B_Be–F_O in wurtzite beryllia (charge 0, C1 symmetry, atom: the defect's F, with 3 Be as neighbours) was studied in r2SCAN meta-GGA, where its largest eigenvalue of the on-site force-constant matrix (all other atoms held fixed) equals 12.8 eV/Å², its self-force constant along the middle principal axis with the rest of the lattice frozen equals 11.0 eV/Å² and its minimum principal value of the onsite force-constant tensor Φii (all other atoms clamped) equals 9.47 eV/Å².
Within optB88-vdW//rev-vdW-DF2, the splitting of Al(C2H5)F2* into AlF2* and C2H5* on the Ni2Al3(10-11) surface with aluminum as the outermost layer (remark: this method puts whole depositions too far uphill) is found to have a reaction energy at infinite separation of the adsorbed species of 0.30 eV.
The point defect Re_Si in 4H-silicon carbide (4H, defect at Si(k), charge state +2 with S = 1/2, symmetry close to C1) was studied in r2SCAN on HSE06 geometries, where its spin population summed over all C atoms equals 0.13 electrons, its spin population summed over all Re atoms equals 0.68 electrons and its spin population summed over all Si atoms equals 0.19 electrons.
The reaction Si-O + H2 → Si-H + H-O of one molecule with one Si-O bond in amorphous MgSiO3 (at one 1.56 Å bond picked for a low transition state, with the attacked Si bonded to 4 O, and the leaving O to 1 Si and 1 Mg at an angle of 144° to the bond) was studied in r2SCAN+rVV10 (remark: this method missed its lab check on reaction energies; a learned potential made the glass; the search is unsure in glasses with a metal; the attacked bond doesn't fully break), where its reaction energy relative to the gas-phase molecule and the pristine glass (negative = exothermic) equals 1.26 eV.
a 4-atom Au cluster on bare RuO2(110) (lowest form found, unreacted with the surface) was studied in DFT (PBEsol) (remark: the same calculation in r2SCAN+rVV10 missed its lab check; the slab's magnetism may be an artefact), where its energy per atom to break the cluster up completely into isolated adatoms on the surface equals 0.97 eV, its adatom detachment energy (one atom, final state an isolated adatom) equals 1.19 eV, its energy per atom above the bulk-metal reference equals 0.88 eV, its per-atom atomisation energy of the adsorbed cluster into gas-phase atoms, leaving the clean slab equals 2.85 eV and its dissociation energy into adsorbed 2-atom and 2-atom clusters equals 0.53 eV.
Within r2SCAN meta-GGA, an O atom (bonded to 2 In and 2 Ga; 2.94 Å from the defect) at an O vacancy holding one H (charge +1; as H on metal; the missing O was bonded to 2 In and 2 Ga; nearest metals Ga at 1.8 Å, In at 2.2 Å, Ga at 2.3 Å, In at 2.4 Å and Ga at 3.4 Å) in amorphous In-Ga mixed oxide with a molar In-to-Ga ratio of 2:1 (remark: not checked against measurements; a learned potential made the glass; the structure isn't a minimum in HSE06; without the cell's charged background, about 0.2 eV higher per unit of positive charge; with the core hole its sign may differ) is found to have an initial-state chemical shift of the O 1s binding energy from its mean in the defect-free film of 0.15 eV and an initial-state contribution to the O 1s binding energy shift, referenced to the same atom with no defect present of 0.02 eV.
Within r2SCAN meta-GGA, a Zn atom (bonded to 4 O; 3.21 Å from the defect) at an O vacancy with one H 3.5 Å away (charge -1; as H on metal; the missing O was bonded to 3 In and 1 Zn; the metals nearest to the vacant site are Zn at 1.5 Å, Zn at 1.7 Å, Zn at 1.8 Å, Zn at 2.4 Å and Zn at 3.2 Å) in InGaZnO4 with an amorphous structure (remark: not checked against measurements; a learned potential made the glass; metals trap two of the electrons, and in HSE06 such forms are almost never as stable as charge +1; includes a lasting rearrangement of the glass; without the cell's charged background, about 0.2 eV higher per unit of positive charge; with the core hole its sign may differ) is found to have an initial-state chemical shift of the Zn 1s binding energy from its mean in the defect-free film of -0.34 eV and an initial-state contribution to the Zn 1s binding energy shift, referenced to the same atom with no defect present of 0.17 eV.
An O atom (bonded to C) of intact adsorbed CO2 on monoclinic HfO2(001) after fluorination, with 7.6 F atoms/nm² in bridge sites (coverage 0.95 × 10¹⁴ cm⁻²) was studied in HSE06 ΔSCF on r2SCAN+rVV10 geometries (remark: its lab check passed, but had no case like this; one of several forms of this termination; the surface is metastable, as it has a lower form; less sure, as electrons probably drifted into a level that the hole pulls down), where its O 1s core ionization energy (relative to the vacuum level of the surface with no adsorbate, calibrated using one experimental peak) equals 541.10 eV and its O 1s core-level shift with respect to the substrate line equals 4.62 eV.
gaseous SeH(OEt) (name: ethoxohydridoselenium) was studied in G0W0@ωB97X-D3(BJ)//ωB97X-D3(BJ), where its IE of occupied level 1, numbered from the top with degenerate levels merged equals 9.1 eV, its IE of occupied level 2, numbered from the top with degenerate levels merged equals 10.7 eV, its IE of occupied level 3, numbered from the top with degenerate levels merged equals 12.0 eV, its IE of occupied level 4, numbered from the top with degenerate levels merged equals 13.0 eV, its IE of occupied level 5, numbered from the top with degenerate levels merged equals 13.8 eV and its IE of occupied level 6, numbered from the top with degenerate levels merged equals 14.2 eV.
Within LAK with a full core hole on r2SCAN geometries, an O atom (neighbours Ga at 1.98 Å (which has 6 O), In at 2.12 Å (5 O), In at 2.12 Å (5 O), Ga at 2.34 Å (5 O)) in amorphous In-Ga mixed oxide with a molar In-to-Ga ratio of 1:2 (defect-free, melt-quenched sample 2, broadened by 1 eV, energy scale aligned to the experimental peak of ZnO) (remark: not checked against measurements; a learned potential made the glass) is found to have an oxygen K-edge photoabsorption cross section at peak 1 of 3 of 0.65 Mb, an oxygen K-edge photoabsorption cross section at peak 2 of 3 of 0.82 Mb and an O K-edge XANES intensity at the top of peak 3 of 3 (as a cross section) of 0.86 Mb.
Within r2SCAN+rVV10, a single Co adatom on Cu(100) with Ag in a quarter of its top layer (remark: not checked against measurements; the added element's arrangement is assumed) is found to have an activation energy for adatom hopping along the easiest direction of 0.665 eV and an exchange diffusion barrier with a surface atom of 0.588 eV.
Within r2SCAN meta-GGA, interstitial O in amorphous In-Ga-Zn-O with an In:Ga:Zn atomic ratio of 1:2:1 (at a site where it rests at charge 0 as a peroxide ion, with O bonded to In at 2.11 Å, Zn at 2.11 Å, and O bonded to Ga at 1.85 Å, In at 2.32 Å, Fermi level at the conduction band minimum, against ½O2) (remark: a learned potential made the glass; not checked against measurements, and a related check on crystals missed; a single hole may be bound too weakly; one site in one model) is found to have a defect formation energy E^f[X^q] for q = -1 of -0.17 eV.
Within r2SCAN on PBEsol geometries, amorphous solid Ti30Si45C25 (amorphized by a melt-quench cycle) (remark: some light atoms bonded to each other; not fully relaxed; a learned potential made the glass) is found to have an approx. PDOS_Ti(EF)/ΣPDOS(EF) of 78 %, an approx. PDOS_Si(EF)/ΣPDOS(EF) of 15 % and an approx. PDOS_C(EF)/ΣPDOS(EF) of 7 %.
MoO2Br2 + H2S → MoO(OH)(SH)Br2 (addition, gas phase) was studied in ωB97M-V//ωB97X-D3(BJ) (remark: not checked against measurements), where its ΔHr(T = 298 K) equals 26.8 kJ/mol, its ΔG of reaction at 100 °C and 1 bar equals 82.8 kJ/mol, its ΔG of reaction at 200 °C and 1 bar equals 97.7 kJ/mol, its ΔG of reaction at 300 °C and 1 bar equals 112.4 kJ/mol and its ΔG of reaction at 400 °C and 1 bar equals 126.8 kJ/mol.
a 3-atom Sn nanocluster on a single-layer 1T-HfS2 nanosheet (unreacted with the surface) was studied in DFT (PBEsol) (remark: the same calculation in r2SCAN+rVV10 missed its lab check), where its E_upright/heaped − E_flat equals 0.65 eV.
Be_Ga–Ti_Ga in beta-gallium(III) oxide [C2/m, No. 12] (lowest-energy structure taken separately for each charge) was studied in HSE06 hybrid DFT (remark: the supercell may bias an open shell's anisotropy; its two charges lie on unlike sites or axes; not checked against measurements), where its defect level E(+1/0) − Ev, hydrostatic strain with ΔV/V₀ = -1.5% equals 0.654 eV, its defect level E(+1/0) − Ev, hydrostatic strain with ΔV/V₀ = +1.5% equals 0.691 eV, its ε(+1/0) − E_VBM at -2% biaxial (001) strain equals 0.673 eV, its ε(+1/0) − E_VBM at +2% biaxial (001) strain equals 0.581 eV, its thermodynamic transition level ε(+1/0) relative to the valence band maximum, uniaxial stress along [100] giving -1% strain equals 0.692 eV and its thermodynamic transition level ε(+1/0) relative to the valence band maximum, uniaxial stress along [100] giving +1% strain equals 0.654 eV.
Within RPBE at r2SCAN's lattice, Cl on Te's site next to interstitial H in zinc-blende CdTe [F-43m] (charge 0, Cs symmetry) is found to have a mean H–Cd distance over 2 neighbors of the defect H atom in a 64-site cell with one k-point of 1.877 angstrom and a mean Cl–Cd distance over 2 neighbors of the defect Cl atom in a 64-site cell with one k-point of 2.639 angstrom.
Within harmonic transition-state theory on RPBE//rev-vdW-DF2, the reaction Zr(CH3O)(MeCp)2(CH3)* → Zr(CH3O)(MeCp)2(CH2)* + H* on Al-terminated D023-ZrAl3(110) (remark: the reactant is unbound in this method, so this means little) is found to have a log₁₀ of the forward rate constant kf (s⁻¹) at 200 °C of 4.6, a log₁₀ of the forward rate constant kf (s⁻¹) at 300 °C of 6.0 and a log₁₀ of the forward rate constant kf (s⁻¹) at 400 °C of 7.0.
Be diffusing by the vacancy mechanism in TiB2 (titanium diboride) [P6/mmm, No. 191] (replacing titanium, with a titanium-site vacancy as its partner) was studied in PBEsol on r2SCAN geometries (remark: the same calculation in r2SCAN missed its lab check; may not be converged with the cell's size), where its diffusion activation energy at constant vacancy concentration equals 4.94 eV.
Within r2SCAN-D4/SMD//B3LYP-D4, the Si(OH)3-OGe(OH)3 + H3PO4 + H3O⁺ reaction (aqueous, Si-O cleavage, SiGe oxide cluster model) (3 additional explicit water molecules, 1 M preassociated etchant, associative pathway) (remark: this method missed its lab check) is found to have a ΔG‡ at 25 °C (maximum rise in G from the reactants or any prior minimum) of 56.2 kJ/mol and a log10 k (Eyring, per bond, k in s⁻¹, 25 °C, 1 M preassociated etchant) of 3.0.
As_Ge–Bi_Ge in α-germanium (lowest-energy structure taken separately for each charge) was studied in r2SCAN meta-GGA, where its V_rel (q = 0) equals 17.8 Å^3, its dE_f/dε for biaxial strain in the (001) plane, tension positive, q = 0 equals -104 meV/%, its minimum ∂E_form/∂ε over orientations, uniaxial tension along [110] with lateral relaxation, charge state 0 equals -65 meV/% and its strain sensitivity of the defect formation energy under [110] uniaxial tensile stress, signed maximum over orientations (q = 0) equals -36 meV/%.
Within DD-r2SCAN, O on As's site next to a vacancy of Al in zinc-blende AlAs [F-43m] (in its lowest form at each charge) (remark: not checked against measurements) is found to have a lowest principal value of the force dipole tensor at defect charge q = -2, Fermi level at the top of the valence band (positive when it dilates the crystal) of -19.0 eV, a middle principal elastic dipole moment at charge -2, Fermi level at VBM (sign convention: positive expands the crystal) of -19.0 eV and a most positive principal value of the elastic dipole tensor for charge state -2, Fermi level pinned at the VBM (positive for an expansive defect) of -10.0 eV.
the reaction Mo(cyclo[CCHCHCHCHCH])(C6H6)* → Mo(C6H6)* + cyclo[CCHCHCHCHCH]* on Si-terminated Mo5Si3(110) was studied in r2SCAN+rVV10//rev-vdW-DF2 (remark: the same calculation in rev-vdW-DF2 missed its lab check), where its intrinsic activation energy of the surface step, from the adsorbed reactant equals 0.78 eV.
Within rev-vdW-DF2, interstitial Cu inside the layer in free-standing monolayer 2H-MoSe2 (remark: the same atoms are lower as another defect; not checked against measurements) is found to have an E_f(q = 0), μ_Cu = μ(fcc Cu) of 4.80 eV.